Simulation summary

- MgSc$_{2}$O$_{4}$(100) (Fd$\bar{3}$m), top layer a half-occupied layer of Mg, then Sc$_{2}$O$_{4}$, from the bulk band edges: DFT-r2SCAN ionisation energy 6.2 eV
- SrCaYBiO$_{6}$(001) (P$\bar{1}$), top layer 2 O, then YBi, from the bulk band edges: DFT-r2SCAN ionisation energy 6.0 eV
- CuCrO2 (R-3m), (01-15) surface, ending in half a plane of Cu over CrO2, from the bulk band edges: DFT-HSE06 ionisation energy 5.3 eV
- Heusler Ru$_{2}$CrGe(110), top layer Ru$_{2}$CrGe, then Ru$_{2}$CrGe, from the bulk band edges: DFT-r2SCAN ionisation energy 4.1 eV
- CrO$_{3}$(100) (Ama2), top layer a half-occupied layer of CrO$_{2}$, then O, from the bulk band edges: r²SCAN+rVV10 ionisation energy 8.8 eV
- SmEr3S6 (P21/m), (100) surface, ending in S over Er, from the bulk band edges: DFT-HSE06 (remark: 4f levels left out) ionisation energy 5.7 eV
- Bi$_{2}$Mg$_{4}$O$_{9}$(10$\bar{1}$0) (P$\bar{3}$c1), top layer O, then Mg$_{2}$O, O, O and Bi$_{2}$O, from the bulk band edges: DFT-HSE06 ionisation energy 7.6 eV
- NiV$_{2}$O$_{6}$·4H$_{2}$O(100) (C2/c), top layer O, then VH, from the bulk band edges: r²SCAN+U ionisation energy 7.2 eV